With r2SCAN, we obtain for Al on Ga's site next to B on Ga's site in wurtzite GaN [P63mc] (charge +1, Cs symmetry, local vibrational mode: the highest of 10 found about its light atoms) (remark: further local modes may be missing) a change in harmonic wavenumber when the defect's boron-11 atom is replaced by boron-10 of 30.5 1/cm.